DFT results

Crystal, Space group, System, Functional, Remark, Surface energy per unit area [J m⁻²]
BaFe2Se3, Pnma, "(001) surface, 4.5 Å film", PBE, not the ground state; doubtful: it includes the strain energy of another functional's geometry, 0.38